DFT results

When Sc$_{6}$Mg$_{2}$N [#225] is calculated with r2SCAN with HSE06's edges, the Φ$_{Bn}$ on GaN(10$\bar{1}$0) (r2SCAN, HSE06 band edges) is 1.27 eV and the p-type Schottky barrier height on GaN(10$\bar{1}$0) (r2SCAN with HSE06 band edges) is 1.93 eV.